DFT results

Q: What does ωB97M-V//ωB97X-D3(BJ) give for the gas-phase reaction SiCl(CH3)3 + HOSiH2OSiH2OH → Si(CH3)3(OSiH2OSiH2OH) + HCl (second reactant: a molecular model of a pair of neighbouring silanols; surface modeled: silica) (remark: not checked against measurements; a proton relay through the neighboring OH wasn't searched, and can be far lower)?
A: The activation enthalpy at 298 K (from separated reactants, singlet path) is 80.6 kJ/mol.